Simulation summary

Sr2ScNbO6 (space group Pmm2) by MACE-MPA-0+D3(BJ) (machine-learned potential) => formation enthalpy -3.26 eV per atom
Pb2ZrTiO6 (space group R3m) by DFT (PBEsol) => formation enthalpy -2.47 eV per atom
ordered GeS0.375Se0.625 (space group C2/m) by DFT (PBEsol) => formation enthalpy -0.26 eV per atom
KYPt2Sb2 (space group Pmm2) by PET-MAD-S 1.6 (machine-learned potential) => formation enthalpy -0.79 eV per atom
TiMoN2 (space group P3m1) by SCAN (remark: doubtful: it includes the strain energy of another functional's geometry) => formation enthalpy -1.11 eV per atom
SrAl2TiO6 (space group I-42m) by LAK (remark: doubtful: it includes the strain energy of another functional's geometry) => formation enthalpy -3.10 eV per atom
Zr4SSe6Te (space group Pm) by PBE+D3(BJ) => formation enthalpy -1.18 eV per atom
RuCo2PtSi8 (space group Pmmm) by optB86b-vdW (remark: doubtful: it includes the strain energy of another functional's geometry) => formation enthalpy -0.40 eV per atom
NbOs2Al (space group Fm-3m) by r²SCAN+rVV10 => formation enthalpy -0.54 eV per atom
ordered NiGe0.5Si0.5 (space group P21/m) by DFT (PBE) => formation enthalpy -0.39 eV per atom
PbSi3CGe3 (space group Pmm2) by DFT (PBEsol) => formation enthalpy 0.29 eV per atom
Cs2BaSnBr5Cl (space group Amm2) by MACE-MPA-0 (machine-learned potential) => formation enthalpy -1.79 eV per atom
TaPt3 (space group Pm-3m) by MACE-MPA-0 (machine-learned potential) => formation enthalpy -0.54 eV per atom
GdIr4Ge2 (space group P42/mnm) by PBE+U => formation enthalpy -0.52 eV per atom
HfCrCN (space group P3m1) by PET-OMat-S (machine-learned potential) => formation enthalpy -0.51 eV per atom
ordered Si2.5Ge0.5Sb4 (space group Pm) by DFT (PBEsol) => formation enthalpy 0.39 eV per atom
AgAuCuSn (space group P3m1) by DFT (PBEsol) => formation enthalpy 0.06 eV per atom
Hf4Zr3Sn (space group Pmm2) by DFT (r2SCAN) (remark: doubtful: it includes the strain energy of another functional's geometry) => formation enthalpy -0.08 eV per atom
V2Se5 (space group I4/mmm) by DFT (PBE) (remark: doubtful: it includes the strain energy of another functional's geometry) => formation enthalpy -0.19 eV per atom
CoGeVO4 (space group Pnma) by PBE+U => formation enthalpy -1.92 eV per atom
ordered Ge0.5Si2.5N4 (space group R-3m) by DFT (LDA) (remark: doubtful: it includes the strain energy of another functional's geometry) => formation enthalpy -1.18 eV per atom
CaCo3Pt4O12 (space group Im-3) by PBE+U => formation enthalpy -1.27 eV per atom
LiTi3O6 (space group P-3m1) by DFT (LDA) (remark: doubtful: it includes the strain energy of another functional's geometry) => formation enthalpy -3.21 eV per atom
ordered Hg0.5Zn0.5S (space group P3m1) by rev-vdW-DF2 => formation enthalpy -0.50 eV per atom